- Ni₂Pt₃Ga₃ [P6₃/mcm, #193]: r2SCAN ΔHf -0.4 eV/atom
- Ba2SrCrN4 [Pmmn]: r2SCAN electron DOS effective mass 1.0 m₀, 300 K effective density of conduction-band states NC 2.6e+19 cm^-3, energy distance from the lowest conduction band to the next 0.51 eV, hole effective mass mh* 1.5 m₀, density of states effective mass of holes 3.7 m₀, effective valence band density of states (300 K) 1.8e+20 cm^-3